Simulation summary

r²SCAN+rVV10 predicts that the band of the bend of SiH bonded to three Si (4 modes per cell) at the reacting site before the step SiH3* → SiH* + H2(g) (at two bonded surface atoms (Si-SiH3 and Si-H)) on otherwise hydrogen-terminated Si(110) surface (1.3 nm² surface cell) (remark: not checked against measurements) has an infrared intensity (per cell, field normal to the surface) of 2.2 km/mol. rev-vdW-DF2 predicts that the band of the antisymmetric C-H stretch of CH3 bonded to N (the higher in wavenumber of 2 such; 5 modes per cell) at the reacting site after the step O-SiMe3* + Sn(NMe2)4 → O-Sn(NMe2)3* + SiMe3(NMe2) (earlier: SiMe3(NMe2) binds at O-H and loses NMe2 as HNMe2) on (101)-oriented alpha-cristobalite SiO₂ with 4.9 Q3 Si-OH surface sites per nm² (1.6 nm² surface cell) (remark: not checked against measurements; the product may have lower forms) has an infrared intensity (per cell, field normal to the surface) of 6.5 km/mol.